First-principles data

compound & system & functional & remark & result \\
\hline
F⁻ attack in aqueous solution that breaks the Si–Si bond of SiHF-Si on a (100)-type edge of a ten-atom silicon cage passivated with hydrogen & associative attack at 1 molar etchant, with 3 more water molecules included explicitly & ωB97M-V/C-PCM//B3LYP-D4 & this method missed its lab check; the change with temperature is unreliable; B3LYP-D4 and ωB97M-V disagree, so the saddle may be misplaced & log10 of the Eyring rate per bond in s⁻¹ (80 °C, 1 mol/L of etchant) 5.1 \\
aqueous cleavage of the Si-H bond of SiH(SiH3)2-H (a cluster model of silicon) by acid hydrolysis with H3O⁺ & 1 M etchant, +3 explicit H2O, direct reaction, no adduct formed & PBE0-D3(BJ)/SMD//B3LYP-D4 & this method missed its lab check; the change with temperature is unreliable; probably too high, as the hydronium must stay beside the bond & log10 of the Eyring rate per bond in s⁻¹ (80 °C, 1 mol/L of etchant) -8.4; log10 of the Eyring rate per bond in s⁻¹ (160 °C, 1 mol/L of etchant) -6.2 \\
the aqueous cleavage of the Si-Si bond of Si(OSiH3)(SiH3)(OH)-SiH3 (a cluster model of silicon with oxygen) by HF2⁻ & 3 further explicit waters, etchant at 1 mol/L, associative path & PBE0-D3(BJ)/SMD//B3LYP-D4 & this method missed its lab check; the change with temperature is unreliable & log10 of the Eyring rate per bond in s⁻¹ (80 °C, 1 mol/L of etchant) 3.1 \\
Ge-Si bond oxidation in an aqueous medium with H$_2$O$_2$ as the oxidizing agent (SiGe represented by a Ge(SiH$_3$)(OH)$_2$-SiH$_3$ cluster) & 1 further explicit water, etchant at 1 mol/L, multistep oxidation & ωB97M-V/C-PCM//B3LYP-D4 & this method missed its lab check; the change with temperature is unreliable; ωB97M-V's barriers for Ge and SiGe are far above those from measured etch rates & log10 of the Eyring rate per bond in s⁻¹ (80 °C, 1 mol/L of etchant) -3.1 \\
aqueous Si(SiH$_3$)F$_2$-SiH$_3$ + H2O reaction assisted by H$_3$PO$_4$ (Si–Si cleavage in a cluster model of silicon) & associative attack at 1 molar etchant, with 3 more water molecules included explicitly & PBE0-D3(BJ)/SMD//B3LYP-D4 & this method missed its lab check; the change with temperature is unreliable & log10 of the Eyring rate per bond in s⁻¹ (80 °C, 1 mol/L of etchant) -1.2; log10 of the Eyring rate per bond in s⁻¹ (160 °C, 1 mol/L of etchant) -0.4 \\
rupture of the Si–N linkage upon HF$_2$⁻ attack on Si(NHSiH$_3$)(NH$_2$)$_2$–NHSiH$_3$ (a molecular model of silicon nitride) in aqueous media & associative attack at 1 molar etchant, with 3 more water molecules included explicitly & PBE0-D3(BJ)/SMD//B3LYP-D4 & this method missed its lab check; the change with temperature is unreliable; probably overstates the barrier, as another protonated group would leave first; ωB97M-V's Si-N barriers are far below those from measured etch rates & log10 of the Eyring rate per bond in s⁻¹ (80 °C, 1 mol/L of etchant) 4.4 \\
Ta–O bond cleavage in TaO(OH)$_2$-OTaO(OH)$_2$ (a cluster model of Ta$_2$O$_5$) by H$_2$PO$_4$⁻ in aqueous solution & 3 additional explicit waters, etchant concentration 1 mol/L, via initial coordination of the entering group to the metal & ωB97M-V/C-PCM//B3LYP-D4 & this method missed its lab check; the change with temperature is unreliable; rough, as its top isn't a saddle; the metal has fewer neighbors than in many solids, so may react far more easily than its film; the metal may hold too few waters; ωB97M-V's barriers on metals are below measured ones; forms with a further bridge, which can be much lower, were left out & log10 of the Eyring rate per bond in s⁻¹ (80 °C, 1 mol/L of etchant) -1.2; log10 of the Eyring rate per bond in s⁻¹ (160 °C, 1 mol/L of etchant) 1.3 \\
hydrolytic cleavage of the gallium–oxygen bond of the Ga$_2$O$_3$ model compound Ga(OH)F(H$_2$O)-OGa(OH)$_2$(H$_2$O) by H$_3$O⁺ in aqueous acid & microsolvated by 3 additional H2O, c(etchant) = 1 mol/L, bond hydrolysis & LC-ωPBE-D3(BJ)/SMD//B3LYP-D4 & this method missed its lab check; the change with temperature is unreliable; the metal has fewer neighbors than in many solids, so may react far more easily than its film; the metal may hold too few waters; ωB97M-V's barriers on metals are below measured ones; forms with a further bridge, which can be much lower, were left out & log10 of the Eyring rate per bond in s⁻¹ (80 °C, 1 mol/L of etchant) 6.1; log10 of the Eyring rate per bond in s⁻¹ (160 °C, 1 mol/L of etchant) 5.1 \\
Si(SiH$_3$)$_2$(OH)-GeH$_3$ + CH3C(O)OOH reaction in water (Si-Ge bond oxidation, cluster model of SiGe) & 3 additional explicit water molecules, 1 M etchant, stepwise oxidation & r2SCAN-D4/SMD//B3LYP-D4 & this method missed its lab check; the change with temperature is unreliable; ωB97M-V's barriers for Ge and SiGe are far above those from measured etch rates & log10 of the Eyring rate per bond in s⁻¹ (80 °C, 1 mol/L of etchant) 1.2 \\
the aqueous cleavage of the Si-N bond of Si(OH)3-NH2 (a cluster model of silicon nitride) by acid hydrolysis with H3O⁺ & 4 further explicit waters, etchant at 1 mol/L, associative path & DLPNO-CCSD(T)/CBS//B3LYP-D4 plus ωB97M-V/SMD solvation & this method missed its lab check; the change with temperature is unreliable; ωB97M-V's Si-N barriers are far below those from measured etch rates & log10 of the Eyring rate per bond in s⁻¹ (80 °C, 1 mol/L of etchant) 7.8; log10 of the Eyring rate per bond in s⁻¹ (160 °C, 1 mol/L of etchant) 8.5 \\
reaction of SiH$_2$(SiH$_3$)-SiH$_3$ (a silicon cluster model) with H$_3$O⁺ in water that hydrolyzes the Si–Si bond & 1 M etchant, +3 explicit H2O, direct reaction, no adduct formed & PBE0-D3(BJ)/SMD//B3LYP-D4 & this method missed its lab check; the change with temperature is unreliable; probably too high, as the hydronium must stay beside the bond & log10 of the Eyring rate per bond in s⁻¹ (80 °C, 1 mol/L of etchant) -14.5; log10 of the Eyring rate per bond in s⁻¹ (160 °C, 1 mol/L of etchant) -11.2 \\
wet-etch step in which aqueous F⁻ breaks the Ge-Si bond of the SiGe cluster model Ge(SiH$_3$)F$_2$-SiH$_3$ & associative attack at 1 molar etchant, with 3 more water molecules included explicitly & r2SCAN-D4/SMD//B3LYP-D4 & this method missed its lab check; the change with temperature is unreliable; B3LYP-D4 and ωB97M-V disagree, so the saddle may be misplaced; ωB97M-V's barriers for Ge and SiGe are far above those from measured etch rates & log10 of the Eyring rate per bond in s⁻¹ (80 °C, 1 mol/L of etchant) -7.2 \\